First-principles data

* LaRuSbO6 in P312, (11-20) face, slab thickness = 5.3 Å: DFT-PBEsol magnetization M 0.1 μ_B/atom
* intermetallic MgLaGa2Al in I-4m2, (100) face, slab thickness = 8.6 Å: DFT (LDA) electronic density of states near the Fermi level (within about 0.2 eV) 0.554 states/eV per atom
* CuAlTe2 in I-42d, Li substituting for Cu, 1 in 8: PET-OMat-S (machine-learned potential) energy of substitution -1.5 eV
* zirconium fluoride ZrF4 in Ccce, two-dimensional (2D) nanosheet, 2-layer slab: HSE06+D3 cleaving energy 0.2 J m-2
* Sr2Pt4Al3Si in C222: DFT-HSE06 electronic density of states near the Fermi level (within about 0.4 eV) 0.382 states/eV per atom
* MnAgIn2Se2S2 in Fmm2: DFT-r2SCAN (remark: doubtful: it includes the strain energy of another functional's geometry) mixing enthalpy with respect to I-42m MnAgIn2Se4 and I-42m MnAgIn2S4 0.051 meV atom⁻¹
* lead tin selenide Pb3Sn2Se5, (010)-oriented slab, t_film ≈ 9 Å, surface ∥ parent {100}_cubic, outermost Sn → Zn: DFT-HSE06 theoretical energy band gap 0.7 eV
* strontium magnesium palladium antimonide Sr2MgPd4Sb3 in P-4m2, neutral vacancy on the Pd sublattice (VPd) (site 1 of 3), supercell size: 30 atoms: OFR2 electronic density of states near the Fermi level (within about 0.4 eV) 0.450 states/eV per atom
* intermetallic HfIrRhSn in I-4m2, neutral vacancy on the Hf sublattice (VHf), 32-atom host supercell, chemical potentials taken from the elemental phases: SevenNet-l3i5 (machine-learned potential) (remark: doubtful: it relaxed to a cell whose proportions differ from the given one's by over 8%) E_f 2.0 eV
* CrTiSiN in R3m: PBEsol+DMFT theoretical energy band gap 0.0 eV
* chromium arsenide CrAs2 in Cmc21: DFT-r2SCAN a-axis length 3.082 Å, unit cell dimension b 11.42 Å, cell length c 5.219 Å, ρ 7.297 g/cm^3, mean nearest-neighbor separation 2.439 Å, closest atom–atom distance 2.422 Å
* InAl2 in P-3m1, Ga substituting for Al, 1 in 18: AM05 electronic density of states near the Fermi level (within about 0.4 eV) 0.417 states/eV per atom
* B3P2Sb in P3m1, neutral antisite B on the P sublattice (BP) (site 4 of 4), 48-atom host supercell, chemical potentials taken from the elemental phases: MACE-MPA-0 (machine-learned potential) E_f 2.2 eV
* SrAs2SeS3 in P1: DFT-PBEsol Hill-averaged shear modulus G_H 7.24 GPa, VRH Young's modulus 19.41 GPa, highest zone-center phonon frequency of the computed cell 398.0 cm-1, mixing enthalpy with respect to P1 SrAs2S4 and P1 SrAs2Se4 0.309 meV atom⁻¹, Poisson's ratio ν_H in the Hill approximation 0.341, longitudinal acoustic velocity (polycrystalline average) 2.844 km/s
* thallium telluride TlTe in C2/c: MS-PBEl (remark: doubtful) electronic density of states near the Fermi level (within about 0.4 eV) 0.314 states/eV per atom
* intermetallic Y6Ga2Al in P-62m, neutral vacancy on the Y sublattice (VY) (11-fold site), 27-atom host supercell, chemical potentials taken from the elemental phases: DFT-PBEsol E_f 2.0 eV
* CsNaCuP in P21/m, Si substituting for P, 1 in 8: DFT-HSE06 (remark: doubtful) theoretical largest gap near E_F 0.751 eV
* zinc vanadium oxide ZnV2O6 in Amm2, neutral native Zn interstitial (Zn_{i}), supercell size: 36 atoms: PBEsol+U largest on-site spin moment 1.023 Bohr magnetons
* chalcopyrite AgInTe2, Fe at the In position (FeIn), 1 out of 10: mBEEF (remark: doubtful: it includes the strain energy of another functional's geometry) energy of substitution 1.2 eV
* La6YSe8 in I4/mmm, neutral Se vacancy (6-fold site), 30-atom cell: vdW-DF electronic density of states near the Fermi level (within about 0.4 eV) 0.545 states/eV per atom
* magnesium scandium bromide MgSc2Br6 in C2/m, neutral native Sc interstitial (Sc_{i}), 27-atom host supercell, chemical potentials taken from the elemental phases: rev-vdW-DF2 (remark: doubtful: it includes the strain energy of another functional's geometry) E_f 1.5 eV
* intermetallic ScPtAl in Pnma, (001) face, slab thickness = 7.5 Å: r2SCAN+SOC electronic density of states near the Fermi level (within about 0.2 eV) 0.562 states/eV per atom
* InGa6As3Sb4 in Imm2, neutral Sb vacancy (site 1 of 4), 28-atom cell, from the pure elements: r2SCAN+SOC (remark: doubtful: it includes the strain energy of another functional's geometry) E_f 2.2 eV
* Cd3ZnS2Te2 in Pmm2, I substituting for Te (next to 2 Cd and 2 Zn), 1 in 8: MS1 (remark: doubtful: it includes the strain energy of another functional's geometry) energy of substitution 1.0 eV
* nickel telluride Ni8Te in I4/mmm, (001) face, slab thickness = 3.6 Å: DFT-PBEsol surface energy σ 2.0 J m-2
* intermetallic Ca2MgCu4 in I4/mcm, (101) face, slab thickness = 15.0 Å: mBEEF (remark: doubtful: it includes the strain energy of another functional's geometry) surface energy σ 0.8 J m-2
* intermetallic BaRhPd2Ga4 in R-3m, neutral native Ba interstitial (Ba_{i}), supercell size: 32 atoms: EV93 electronic density of states near the Fermi level (within about 0.4 eV) 0.413 states/eV per atom
* Y3PTe2 in P-3m1, (10-10) face, slab thickness = 7.1 Å: r2SCAN+SOC vacuum work function 3.5 eV
* barium gallium silicide BaGa2Si2 in Cmcm, (100) face, slab thickness = 6.4 Å: DFT-r2SCAN electronic density of states near the Fermi level (within about 0.2 eV) 0.467 states/eV per atom
* intermetallic MnAl4, (110)-oriented slab, t_film ≈ 9 Å, surface ∥ parent {210}_cubic, outermost Al → Tl: DFT-r2SCAN magnetization M 0.5 μ_B/atom
* calcium tungsten oxide CaWO4 in P2/c, (010) face, slab thickness = 17.3 Å: rev-vdW-DF2 ionization potential (IP) 7.2 eV
* Ti2Pt3 in Fmmm: MACE-MPA-0 (machine-learned potential) cell volume per atom 16 Å3/atom